Calculated properties

Compound; Symmetry; System; Functional; Remark; Result
Ru/Ag(110) (single adatom); -; -; transition-state theory on PBEsol with r²SCAN+rVV10's prefactor; "the same calculation in r2SCAN+rVV10 missed its lab check on barriers; the adatom is metastable, as it's lower once it enters or rearranges the surface; the prefactor is assumed, and may be tenfold off"; "exchange rate per path with a surface atom at 25 °C 6.1e+06 s⁻¹; exchange rate per path with a surface atom at 100 °C 8.1e+07 s⁻¹; exchange rate per path with a surface atom at 250 °C 1.5e+09 s⁻¹; exchange rate per path with a surface atom at 400 °C 7.9e+09 s⁻¹"
dysprosium-doped wurtzite GaN (25% of cation sites); -; no applied stress, one quasirandom Ga36Dy12N48 supercell, single-domain homogeneous reversal by way of the h-BN-type structure; r²SCAN+rVV10; -; "average displacement of the anions with respect to the cations 1.211 Å; anion effective charge Z_eff averaged over its displacement -3.00 e"
dissociation step *Mo(CH2CHCH2)(CO)2 → *Mo(CH2CHCH2)(CO) + *CO on the (110) facet of Mo; -; -; r²SCAN+rVV10//rev-vdW-DF2; the same calculation in rev-vdW-DF2 missed its lab check; E_TS − E_IS, with the adsorbed reactant as initial state 0.39 eV
single Pd-for-Al substitution 2.5 Å under the mixed Al–Sc termination of Al3Sc(111); -; -; rev-vdW-DF2; this method missed its lab check on pure metals; "substitutional formation energy E_form (Pd supplied by solid palladium, Al removed to solid aluminum) -0.70 eV; solute segregation energy (zero at the corresponding site 4.9 Å deep, negative where this site is more stable) 0.19 eV"
initially clean Si(100)-p(2×2) (asymmetric dimers) with 0.8 HCl/nm² added; -; recoil ejection of SiCl from the surface, 1.18 nm² cell, 0 K, one simulation of a 9.184 eV kick along the outward normal to the whole SiCl unit, which is anchored by 3 Si-Si bonds and whose Si sits 1.94 Å below the top atom; r²SCAN molecular dynamics; -; "E_k of SiCl normal to the surface (t = 9.86 fs) 8.24 eV; E_k of SiCl normal to the surface (t = 20.52 fs) 6.19 eV; E_k of SiCl normal to the surface (t = 34.27 fs) 3.89 eV; E_k of SiCl normal to the surface (t = 49.62 fs) 2.72 eV; E_k of SiCl normal to the surface (t = 69.42 fs) 1.72 eV; E_k of SiCl normal to the surface (t = 93.62 fs) 0.96 eV"
hydroxylated (-111) face of monoclinic-phase HfO2 bearing 2.3 terminal and 2.3 bridging OH groups per square nanometer; -; "surface Hf atom (bonded to 6 O, and to O of the adsorbate; 2.0 Å below the adsorbate-free surface's top heavy atom) beside reacted SiMe3(OMe) (split into C3H9Si (on O) and CH3O (on Hf)), coverage 0.76 × 10¹⁴ cm⁻²"; PBEsol ΔSCF on r²SCAN+rVV10 geometries; "its lab check passed, but had no case like this; other products may be lower; less sure for a transition metal in a compound"; Hf 4f7/2 binding energy shift relative to the substrate peak -0.16 eV
gaseous CuH(acac)⁺; -; singlet, rearranged, cation of: (acetylacetonato)hydridocopper; ωB97X-D3(BJ); -; Cu Hirshfeld charge 0.56 e
wurtzite Al0.75Sc0.25N with silicon substituted on 6.25% of cation sites and a compensating cation-vacancy concentration of 2.08% of cation sites; -; (0001) thin film under 0% biaxial strain, one quasirandom Al32Sc12Si3N48 supercell; r2SCAN; the same calculation in r2SCAN+rVV10 missed its lab check; thickness-extensional coupling factor squared, k_t² 14.8 %
BHOCH(CH2N(CH3)2)(CH3) adsorbed on Ni(111); -; -; RPBE//rev-vdW-DF2; the same calculation in rev-vdW-DF2 missed its lab check; formation energy relative to BH3(g), H2O(g), CH4(g), NH3(g) and H2(g) 4.09 eV
gas-phase dissociative ionization e⁻ + tBuNH2 → tBu⁺ + NH2 + 2 e⁻; -; parent molecule: tert-butylamine; PBE0-D3(BJ)//ωB97X-D3(BJ); -; thermodynamic threshold energy at 0 K 10.14 eV
β-Ga2O3(010) slab with a fluorinated surface holding 11.6 F per nm²; -; reaction Ga* + F* + Sn(acac)2(g) → Ga(acac)* + SnF(acac)(g) at a top Ga atom (originally bonded to 3 F and 2 O), 1.37 nm^2 surface supercell; HSE06-D3(BJ)//r²SCAN+rVV10; "not checked against measurements; the surface is metastable, as it has a lower form"; reaction energy of the ligand uptake step -1.31 eV
gas-phase ligand exchange WH2Cp2 + Al(CH3)3 → WH(CH3)Cp2 + AlH(CH3)2; -; -; ωB97M-V//ωB97X-D3(BJ); not checked against measurements; ΔH‡ (298 K, singlet path, vs. separated reactants) 150.0 kJ mol⁻¹
N at the coincidence interface of Rh(111) with N-terminated WC-type TaN(0001); -; one impurity atom per 1.00 nm², near-coincidence match of 16:13 surface cells, in-plane rotation 13.9°, misfit accommodated by straining TaN 1.5% and 1.5%; RPBE; "the same calculation in r2SCAN missed its lab check; an idealized interface, with no sites tried inside the TaN; the fracture surfaces are metastable"; Rice-Wang change in cleavage work per impurity atom (negative when embrittling), impurity left on the TaN side of the cleaved interface -0.50 eV
amorphous Si3N4, surface groups: 4.3 NH2/nm² + 4.3 NH/nm²; -; "MoCl5 adsorbed on a full inhibitor layer of butanoic acid (bound by nPrCOOH + NH2* → C4H7O2* + NH3; 4.3 per nm²), simulation cell cross-section 1.16 nm²"; rev-vdW-DF2//r²SCAN+rVV10; "not checked against measurements; its electronic state is in doubt; one patch of a glass that a learned potential made; the slab has a lower form"; adsorption energy of the intact molecule, negative when bound -0.60 eV
gas-phase dissociative ionization e⁻ + SnHMe2 → SnHMe⁺ (rearranged) + CH3 + 2 e⁻; -; -; ωB97M-V//ωB97X-D3(BJ); not checked against measurements; thermodynamic threshold energy at 0 K 8.85 eV
reaction MoCl4(g) + 3 SiH4(g) → MoSi2(s) + SiCl4(g) + 6 H2(g); -; -; ωB97M-V with measured sublimation enthalpies and rev-vdW-DF2's formation energy of the solid; this method missed its lab check; 298 K reaction enthalpy -5.51 eV
gaseous V(NtBu)H3; -; -; PBE0-D3(BJ); -; "R(V-N), central atom-ligand 1.585 Å; R(V-H), central atom-ligand 1.640 Å; intrinsic atomic orbital (IAO) charge of the central V atom 0.97 e; central-atom V charge from Bader charge analysis 1.74 e"
Al2O3/Al0.25Ga0.75N(0001); -; "Al atom (bonded to 4 O at 1.74 to 1.79 Å; 2.2 Å from the defect's centre; 4.8 Å into the amorphous Al2O3 from the interface at the Ga face (0001) of Al0.25Ga0.75N) at an O vacancy (charge +2; 3.9 Å into the amorphous Al2O3 from the interface at the N face (000-1) of Al0.25Ga0.75N) in a stack"; r²SCAN ΔSCF on HSE06 geometries; "atoms' shifts narrowly missed their lab check; one small model of the interface; the glass has partly ordered; includes a wider rearrangement of the stack; atoms move off their sites; the frozen core made Al's shifts 12% off in test molecules"; Al 2p core-level shift relative to the same atom in the defect-free structure 0.87 eV
adsorbate reaction HI* + F* ⟶ HF* + I* on the (111) surface of rhodium; -; -; r²SCAN+rVV10//rev-vdW-DF2; "not checked against measurements; the slab's lower magnetic state isn't used"; ΔE of reaction with adsorbates at infinite separation -1.80 eV
clean (0001) surface of ruthenium; -; "reaction [C4H9S]* + Ru(dmpd)2 → dmpd* + [C4H9S]Ru(dmpd) (Ru(dmpd)2 = bis(2,4-dimethylpentadienyl)ruthenium) at a full inhibitor layer of butanethiol (bound by BuSH → C4H9S* + ½ H2; 5.7 per nm²), 1.57 nm² surface unit cell, gas-phase pressure of 10 Pa"; transition-state theory on r²SCAN+rVV10; "not checked against measurements; a surface atom is drawn up, over an unknown barrier; an inhibitor lifts off the surface, over an unknown barrier; from a constrained structure, not a true saddle; the final products' energy is unknown; with estimated vibrations"; "log10 of the net rate per site in s⁻¹ at 150 °C, for this reaction in the absence of competing ones -85.8; log10 of the net rate per site in s⁻¹ at 250 °C, for this reaction in the absence of competing ones -70.0; log10 of the net rate per site in s⁻¹ at 350 °C, for this reaction in the absence of competing ones -59.1"
bare TiN(100) versus amorphous SiO2 with 4.1 OH per nm²; -; "initial uptake of MoO2Br2 after the inhibitor aniline (100 Pa; a full layer wherever it stays), precursor at 10 Pa"; transition-state theory on optB88-vdW//r²SCAN+rVV10 (no better than guessing on published processes); "r2SCAN+rVV10 missed its lab check on sticking probabilities; first steps on ideal surfaces, not a film's selectivity; one patch of a glass that a learned potential made; the limits are for a further step that takes 1 s or no time; the slab has a lower form; this approach missed its lab check on selectivity; uptake on TiN(100) is rough"; "lower limit of lg(r_TiN(100)/r_SiO2) at 250 °C -7.8; lower limit of lg(r_TiN(100)/r_SiO2) at 400 °C -6.0; lower limit of lg(r_TiN(100)/r_SiO2) at 550 °C -4.9; log10(r_TiN(100)/r_SiO2) upper bound (250 °C) -4.9; log10(r_TiN(100)/r_SiO2) upper bound (400 °C) -3.8; log10(r_TiN(100)/r_SiO2) upper bound (550 °C) -3.1"
distorted cubic TaN(100), bare, with adsorbed HCl; -; coverage 0.65 per nm², reacted: split into Cl (on Ta) and H (on Ta), 1 Cl-H bond opened; rev-vdW-DF2; "the thin slab distorts; the surface is metastable, as it has a lower form"; minimum Cl-Ta distance between adsorbate Cl and surface Ta 2.40 Å
F2 adsorbed on hydroxylated monoclinic ZrO2(-111), with 4.5 bridging OH per nm²; -; coverage 0.75 per nm², reacted: split into 2 × F (on Zr), 1 F-F bond opened; ωB97M-V//r²SCAN+rVV10; not checked against measurements; energy of reactive adsorption from the gas phase, negative for exothermic adsorption -4.37 eV
H-elimination step cyclo[C(CH2CH3)CH2CH2CH2CH2]* → cyclo[C(CH2CH3)CH2CH2CH2CH]* + H* on a NiSi(111) slab with Ni/Si termination; -; -; harmonic transition-state theory on rev-vdW-DF2; this method missed its lab check on barriers; "log10 of the rate constant of the forward reaction in s⁻¹ at 200 °C 0.4; log10 of the rate constant of the forward reaction in s⁻¹ at 300 °C 2.6; log10 of the rate constant of the forward reaction in s⁻¹ at 400 °C 4.1; log10 of the reverse rate coefficient in s⁻¹ per surface site at 300 °C, for unit coverages of the reacting species -0.7"
gas-phase dissociative ionization e⁻ + WCl5(SMe) → WCl5⁺ + SMe + 2 e⁻; -; -; ωB97M-V//ωB97X-D3(BJ); not checked against measurements; thermodynamic threshold energy at 0 K 9.96 eV
cubic O3Y2; -; Al(Y) defect, at the 8a Wyckoff position with 6 O nearest neighbours, average distance 2.28 Å; HSE06; "the carriers may be the host's own; a charge may not be stable; the host's gap may be too narrow"; "charge-state transition level (0/2+) referenced to the VBM 0.89 eV; charge-state transition level (0/2+) under the CBM 4.76 eV"
breaking of the Ge-O bond in a cluster model of GeO2, Ge(OH)3-OGeH3, on reaction with HF2⁻ in the aqueous phase; -; 3 added explicit waters, c(etchant) = 1 mol/L, along the associative path; r²SCAN-D4/SMD//B3LYP-D4; this method missed its lab check; "effective activation Gibbs energy at 25 °C (maximum rise above the lowest preceding minimum, reactants included) 30.4 kJ mol⁻¹; log10 k (Eyring, per bond, k in s⁻¹, 25 °C, 1 M etchant) 7.5"
Ge; Fd-3m; shear plane (111), shear direction [1-10], remaining stresses zero; r2SCAN; -; "elastic strain energy per atom at a shear strain of 1.4% 0.6 meV/atom; elastic strain energy per atom at a shear strain of 3.5% 4.0 meV/atom; elastic strain energy per atom at a shear strain of 7% 16.2 meV/atom; elastic strain energy per atom at a shear strain of 10.5% 35.7 meV/atom; elastic strain energy per atom at a shear strain of 14% 61.8 meV/atom; elastic strain energy per atom at a shear strain of 17.5% 92.8 meV/atom"
alpha-quartz SiO2; P3221; P on Si's site next to a vacancy of O, charge +1; r2SCAN; such values missed their lab check; "initial-state O 1s core-level shift (CLS) in binding energy vs. pristine bulk, mean over 2 atoms 1.9 Å from the defect centre 2.25 eV; O 1s E_B(defective) − E_B(pristine) in the initial-state picture for an atom 2.0 Å from the defect centre 2.20 eV; O 1s E_B(defective) − E_B(pristine) in the initial-state picture for an atom 2.6 Å from the defect centre 1.21 eV; O 1s E_B(defective) − E_B(pristine) in the initial-state picture for an atom 2.7 Å from the defect centre 1.22 eV; O 1s E_B(defective) − E_B(pristine) in the initial-state picture for an atom 2.9 Å from the defect centre 1.30 eV; average initial-state O 1s core-level shift (CLS, binding-energy scale) from pristine bulk for 2 atoms in the shell 3.4 Å from the defect center, lower in value of the shell's 2 environments 0.75 eV"
gas-phase reaction MgCp2(NHMe2) → MgCp2 + HNMe2; -; -; PBE0-D3(BJ); not checked against measurements; "ΔH_diss(298 K) of the bond 54.3 kJ mol⁻¹; reaction entropy ΔS_r (298 K, 1 bar) 152 J/(mol K)"
NTi; Fm-3m; relaxed (110)[1-10] shear, constant hydrostatic P = 4 GPa, stress and strain measured from the pressurized state; RPBE; past the first instability in r2SCAN; "true shear stress at a shear strain of 14% 25.8 GPa; true shear stress at a shear strain of 17.5% 27.8 GPa; true shear stress at a shear strain of 21% 28.2 GPa; true shear stress at a shear strain of 24.5% 27.5 GPa"
gaseous RuBr(CO)3⁺; -; singlet, cation of: bromotricarbonylruthenium; ωB97X-D3(BJ); -; "Ru Hirshfeld charge 0.54 e; Br Hirshfeld charge -0.04 e; lowest CO ligand charge (Hirshfeld) 0.16 e; highest Hirshfeld charge on any carbonyl ligand 0.17 e"